We ran r2SCAN on Ti2SnO6 (space group No. 15) and found that its electronic permittivity is 5.45, its lowest optical vibration at Γ is 131 cm⁻¹ and its highest vibration at Γ, with the longitudinal shift is 843 cm⁻¹.